Simulation summary

compound & symmetry & system & method & remark & result & experiment \\
\hline
Sc2AuAg3 & P4mm & lead substituting for silver (next to 5 Ag and 5 Sc), 1 of 12 replaced & r²SCAN & - & ΔE_sub 0.24 eV & - \\
NaCuF3(100) surface & Pnma & film thickness 8.3 Å & PET-OMat-S (machine-learned potential) & - & specific surface energy 0.28 J m-2 & - \\
RhClI2 & - & Te substituting for I in a sheet, 1 in 16 & r²SCAN & - & theoretical largest Eg near the Fermi energy 0.934 eV; theoretical energy separation between the highest filled and lowest empty states 0.934 eV & - \\
In2AlAs3 & P63mc & (10-10) surface, 10.9 Å film & HLE17 & - & electron affinity (EA) 5.00 eV & - \\
ScTa2Al4 & I4/mmm & tungsten substituting for scandium, 1 of 4 replaced & r²SCAN & - & ΔE_sub 2.82 eV & - \\
MgAl2O4 & Cmcm & C substituting for O (next to 3 Al), 1 in 24 & LDA & - & total spin magnetic moment of the cell 2 μ_B; highest spin moment of any atom 1.428 μ_B & - \\
VCo2Si3 & R3m & - & LDA & - & D(E) averaged from about 0.2 eV below to about 0.2 eV above EF 0.469 states/eV per atom & - \\
HgIn4As4Se & R3m & (11-20) surface, 8.6 Å film & HISS & - & theoretical direct gap Eg,dir 1.742 eV & - \\
ZrTi4 & I4/m & - & EAM (force field) & - & lowest optical phonon frequency at Γ (imaginary shown as negative) 143.3 cm-1 & - \\
Mg3La4Co2(110) surface & P2/m & film thickness 6.6 Å & r²SCAN & - & average nearest-neighbor distance ⟨dNN⟩ 2.534 Å; slab thickness d between the centres of the outermost atoms 5.830 Å; min. internuclear distance 2.156 Å & - \\
InGa2AlS6(001) surface & C2/c & film thickness 9.3 Å & LDA & - & theoretical band gap 1.51 eV & - \\
TiMo2NbC4 & C2/m & - & GGA-PBEsol & without LO-TO splitting & highest phonon wavenumber at q = 0 (without LO–TO splitting) 715 cm-1 & - \\
Pd13Tl9 & P-3m1 & neutral Pd vacancy (site 2 of 4), 44-atom cell & r²SCAN & - & average nearest-neighbor outward relaxation at the defect site -0.026 Å; maximum change in position of a host atom 0.115 Å & - \\
LaY2RhPd2Sn3(010) surface & Amm2 & film thickness 6.5 Å & r²SCAN & - & average nearest-neighbor distance ⟨dNN⟩ 2.822 Å; slab thickness d between the centres of the outermost atoms 4.932 Å; min. internuclear distance 2.682 Å & - \\
BaTiO3(001) surface & P21/m & film thickness 6.3 Å & HISS & - & electron affinity (EA) 0.90 eV & BaTiO3 (P4mm): electron affinity 3.82 eV \\
HfSn3SSe7 & P3m1 & - & rev-vdW-DF2 & - & theoretical largest Eg near the Fermi energy 0.431 eV; theoretical energy separation between the highest filled and lowest empty states 0.431 eV & - \\
Ti2Au2C & R-3m & - & AM05 & doubtful: it includes the strain energy of another functional's geometry & E_form -0.60 eV/atom & - \\
Ca4Au5Si3 & Cm & germanium substituting for silicon (site 3 of 3), 1 of 9 replaced & HSE06 & - & ΔE_sub -0.18 eV & - \\
Hf3Co8Cu & R3m & neutral cobalt vacancy (site 2 of 4), 36-atom simulation cell, with respect to the elemental phases & r²SCAN & doubtful & defect formation enthalpy ΔHf 2.10 eV & - \\
Ti3CrN4 & Pmmm & - & r²SCAN & - & lattice constant a 2.989 Å; b 4.211 Å; cell parameter along the c axis 5.938 Å & - \\
Mg5Hf3 & P4/mmm & indium substituting for magnesium (site 3 of 3), 1 of 20 replaced & r²SCAN & - & lattice constant a 3.092 Å; cell parameter along the c axis 18.68 Å; average bond length at the dopant site (12 nearest neighbors) 3.171 Å; lattice volume change on a per-atom basis -0.041 % & - \\
Ni2CuIn & I4/mmm & (100) surface, 3.8 Å film & GGA-PBEsol & - & theoretical band gap 0.00 eV & - \\
Hg3AsS4Br & P63mc & thallium substituting for mercury, 1 of 12 replaced & PBEsol+D3(BJ) & doubtful: it includes the strain energy of another functional's geometry & ΔE_sub 0.40 eV & - \\
BaLa2FeS5 & I4/mcm & neutral barium vacancy, 36-atom simulation cell, with respect to the elemental phases & HSE06 & doubtful: it includes the strain energy of another functional's geometry & defect formation enthalpy ΔHf 6.00 eV & - \\